crystal	functional	remark	lg(k_rev/s⁻¹) at 300 °C, site-normalised, unit coverages
the reaction NH3* + O* → NH2* + OH* on Mo(110)	harmonic transition-state theory on rev-vdW-DF2	this method missed its lab check on barriers; the barrier may be too low, as DFT didn't follow the whole path	7.8
elementary step *SiBr₃Cl → *SiBr₂Cl + *Br on the Si/Ti-terminated (131) facet of TiSi₂ (C54 structure, a < b < c)	harmonic transition-state theory on RPBE//rev-vdW-DF2	it probably has a faster way to split; no saddle, as the path falls straight to the products; a reactant or product has no intact minimum	-7.4